crystal & symmetry & theory & result \\
\hline
Al₂Au₂Sr & P4/nmm, No. 129 & PBEsol + spin-orbit coupling & plasma frequency ωp 4.5 eV; root mean square electron velocity on the Fermi surface 0.59 ×10⁶ m/s; density of states at the Fermi level for both spins 0.46 per eV per atom; dimensionless electron–phonon coupling (EPC) strength λ 0.51; transport EPC parameter 0.53; median phonon energy weighted by α_tr²F(ω)/ω 7.6 meV \\
AuMg₂Sr & Cmcm, No. 63 & r²SCAN & plasma frequency ωp 4.3 eV; root mean square electron velocity on the Fermi surface 0.60 ×10⁶ m/s; density of states at the Fermi level for both spins 0.52 per eV per atom; dimensionless electron–phonon coupling (EPC) strength λ 0.29; transport EPC parameter 0.29; median phonon energy weighted by α_tr²F(ω)/ω 12 meV \\
Ti2Nb2C3 & C2/m & r²SCAN & plasma frequency ωp 3.2 eV; root mean square electron velocity on the Fermi surface 0.39 ×10⁶ m/s; ω_log 33 meV; λ-weighted rms phonon frequency √⟨ω²⟩ 46 meV; λ⟨ω²⟩ 670 meV²; energy below which phonons contribute 50% of the EPC constant λ 28 meV \\
SmCuSn & P63mc & r²SCAN & plasma energy ħω_p along a 2.1 eV; c-axis plasma frequency 1.2 eV \\